With ωB97X-D3(BJ), we obtain for the gas-phase protolysis Pt(acac)2 + (CH3)2NNH2 → Pt(CH3N(CH3)NH)(acac) + Hacac (Hacac: acetylacetone (enol), acac: acetylacetonate) a Pt-O distance (reacting bond in the first reactant) of 1.99 Å, a Pt-O Mayer bond order (reacting bond in the first reactant) of 1.21, a Hirshfeld charge on the Pt in the first reactant of 0.34 e, a H-N distance (reacting bond in the second reactant) of 1.01 Å and a H-N Mayer bond order (reacting bond in the second reactant) of 0.99.